Task: estimate the r2SCAN result for Ni8Co (No. 63).
Answer: incompressibility 217 GPa

Task: estimate the r2SCAN result for Mg14AlCr3O48C14 (No. 146) (remark: the magnetic order is undecided).
Answer: maximum local moment m_max 2.39 μ_B and energy advantage of parallel spin alignment over the best alternative arrangement -165 meV per magnetic atom

Q: What does r²SCAN+rVV10 give for WTaAlO7 (No. 14)?
A: The E_hull (compound itself excluded from the hull) is 80 meV/atom and the E_coh is 6.85 eV atom⁻¹.

Task: estimate the HSE06 with spin-orbit coupling result for SrSn2Sb2 (R-3m).
Answer: Eg (HSE06+SOC) 0.00 eV and signed inversion gap at the HSE06 level (positive if normal, negative if inverted) -0.07 eV

Q: What does r²SCAN+U give for FeNiCs2O4 (No. 4)?
A: The density ρ is 5.09 g/cm³ and the E_hull (compound itself excluded from the hull) is 35 meV/atom.

Task: estimate the r2SCAN result for Ga3LaO3 (No. 147).
Answer: V/N 16.7 Å^3/atom

Q: What does r²SCAN+U give for MnNiO3 (No. 58)?
A: The V/N is 10.1 Å^3/atom.

Q: What does r2SCAN give for AlGa2Co (No. 63)?
A: The incompressibility is 118 GPa.